According to r2SCAN, TaW₄C₅ (space group R3m, No. 160) has a mass density of 15.32 g/cm³, an energy relative to the most stable decomposition products of 85 meV per atom, an atomisation energy per atom of 7.98 eV atom⁻¹ and an electronic DOS g(E_F) of 0.37 per eV per atom.

At the r2SCAN+U level, BaSrTiF6 (space group P21) shows a mass density of 4.41 g/cm³ and an energy relative to the most stable decomposition products of 40 meV per atom.

According to HSE06, AlB₄O₆N (space group F4̄3m, No. 216) has a theoretical E_gap of 8.90 eV.

At the HSE06 level, AlSi₄C₄N (space group R3m, No. 160) shows a theoretical E_gap of 2.73 eV.

According to r2SCAN, GaRuO₄ (space group P2₁/c, No. 14) has an E_form of -1.47 eV atom⁻¹.

According to r2SCAN+rVV10, SnIrTeSe₆ (space group P2/m, No. 10) has a volume per atom of 24.7 A^3/atom.

At the PBEsol level, Nb3Fe8Zn (space group P3m1) shows a net magnetization of 0.04 Bohr magnetons per atom.

At the r2SCAN level, Lu₂RuO₆ (space group P1̄, No. 2) shows a net magnetization of 0.00 Bohr magnetons per atom.

According to r2SCAN, MgZn₂CoTe₄ (space group I4̄2m, No. 121) has a net magnetization of 0.00 Bohr magnetons per atom.

At the r2SCAN level, SrCu₄O₃ (space group P1̄, No. 2) shows a mass density of 5.85 g/cm³, an energy relative to the most stable decomposition products of 55 meV per atom and an atomisation energy per atom of 4.35 eV atom⁻¹.

According to r2SCAN+rVV10, Ni₃SnTe₄ (space group R3̄m, No. 166) has a volume per atom of 21.3 A^3/atom.

According to r2SCAN+rVV10, chromium disulfide (space group I4̄2d, No. 122) has a theoretical E_gap of 0.00 eV.

At the PBEsol level, Cr₂FeP₃ (space group Pnma, No. 62) shows a mass density of 6.12 g/cm³, an energy relative to the most stable decomposition products of 24 meV per atom and an electronic DOS g(E_F) of 0.78 per eV per atom.

At the r2SCAN level, CaSnSb₂S₆ (space group C2/c, No. 15) shows a mass density of 3.61 g/cm³ and an atomisation energy per atom of 3.50 eV atom⁻¹.

According to r2SCAN, Fe₁₈Al₂₀Ge (space group P2/m, No. 10) has an E_form of -0.17 eV atom⁻¹.

At the r2SCAN+U+rVV10 level, MnNbP₂O₆ (space group P1̄, No. 2) (remark: the magnetic order is undecided) shows a largest local moment of 4.24 μB and a lowest energy among non-FM spin configurations, referenced to FM of -11 meV per magnetic atom.